DFT results

According to PET-OMAD-S (machine-learned potential), In5N3As2 in R3m has an E_f of 0.1 eV atom⁻¹. According to DFT-LDA, tetragonal La₂Ni₃MnPb₄ in P4̄m2 (remark: not the ground state; doubtful: it includes the strain energy of another functional's geometry) has an E_f of -0.2 eV atom⁻¹.